DFT results

crystal	case	theory	remark	result
adsorbed CH₃O on Mo(110) with preadsorbed F at 10.7 atoms/nm²	1.12 nm² cell	optB88-vdW//rev-vdW-DF2	the same calculation in rev-vdW-DF2 missed its lab check on clean surfaces; the layer has a lower arrangement that the search missed	formation energy w.r.t. CH₄(g) + H₂O(g) + H₂(g) -0.64 eV; coverage-induced change in adsorption energy from the clean surface (positive if weaker) -0.01 eV
otherwise Cl-passivated Si(001)-2×1 surface	reaction BH3(g) → BH2* + H* (dissociative adsorption) at the two atoms of one dimer (bare Si and bare Si), 2.36 nm² cell	RPBE//r2SCAN+rVV10	not checked against measurements	E_rxn (product vs. separated reactants) -1.72 eV
Cl/GaAs(110) with 3.0 Cl atoms nm⁻² adsorbed on the originally clean surface	1.35 nm² cell	HSE06//r2SCAN+rVV10	a rebuilt layer, which a real surface needn't reach; r2SCAN+rVV10 missed its lab check on level shifts	modification-induced vacuum level shift, measured against the potential deep inside the slab 0.66 eV
interstitial H in amorphous Ga-Zn oxide (Ga:Zn = 5:1)	mean over 5 sites with 2 Ga around the site	DFT-HSE06	a learned potential made the glass; probably too shallow; leaves out levels buried in the valence band	filled Kohn-Sham level of H relative to the conduction band minimum, charge -1 -2.85 eV